compound & symmetry & theory & remark & result \\
\hline
MgHfSiO5 & Cc & TASK & doubtful & orientationally averaged effective hole mass (harmonic average) 4.384 m_e \\
Al3PAsSb & P3m1 & PET-MAD-S 1.6 (machine-learned potential) & - & arithmetic mean of the Voigt and Reuss shear moduli 36.02 GPa; aggregate Young's modulus Y (VRH) 91.10 GPa; elastic stiffness coefficient c11 114.7 GPa; elastic stiffness coefficient c12 39.98 GPa; elastic stiffness coefficient c13 34.03 GPa; elastic stiffness coefficient c33 135.1 GPa \\